Calculated properties

the BaHfTe<sub>3</sub>(100) surface (Pnma) (8.0 Å thin film) was studied in GGA-PBE, where its conduction band minimum below the vacuum level equals 4.44 eV.
Within HSE06@PBE, an isolated sheet of 2H-CdI<sub>2</sub> (P-3m1) (4-layer) is found to have a conduction band minimum below the vacuum level of 3.64 eV.
An isolated sheet of Pb<sub>8</sub>Se<sub>5</sub>S<sub>3</sub> was studied in GGA-PBE (remark: doubtful), where its conduction band minimum below the vacuum level equals 4.59 eV.
Within GGA-PBEsol, the (100) surface of In5As3Sb2 (I-4m2) (6.7 Å film) is found to have a conduction band minimum below the vacuum level of 4.52 eV.
The (100) surface of SnGeO4 (P-421m) (4.7 Å film) was studied in PBE+D3(BJ), where its conduction band minimum below the vacuum level equals 5.91 eV.
Within GGA-PBE, the In<sub>2</sub>Al<sub>3</sub>Sb<sub>5</sub>(11-20) surface (R3m) (4.5 Å thin film) is found to have a conduction band minimum below the vacuum level of 3.73 eV.
Within SCAN, the GeSnSTe(11-20) surface (R3m) (8.3 Å thin film) is found to have a conduction band minimum below the vacuum level of 3.98 eV.
An isolated sheet of 3R-WS<sub>2</sub> (R3m) (layer number N = 1) was studied in PBE+D3(BJ), where its conduction band minimum below the vacuum level equals 3.77 eV.
Within GGA-PBEsol, the TeSe(100) surface (C2) (22.0 Å thin film) is found to have a conduction band minimum below the vacuum level of 4.74 eV.
Within PBE0@PBE, the (11-20) surface of KInS2 (R-3m) (5.9 Å film) is found to have a conduction band minimum below the vacuum level of 2.25 eV.
Within GGA-PBEsol, the (010) surface of LiAgCo2O4 (C2/m) (5.7 Å film) is found to have a conduction band minimum below the vacuum level of 4.36 eV.
The (110) surface of rock-salt LiCl (Fm-3m) (14.3 Å film) was studied in revTPSS, where its conduction band minimum below the vacuum level equals 1.26 eV.